Calculated properties

Al2Ga2P3As [Amm2] by HSE03 (remark: doubtful: it includes the strain energy of another functional's geometry) => energy of mixing from Ga4P3As and Al4P3As in the Amm2 structure 2.256 meV/atom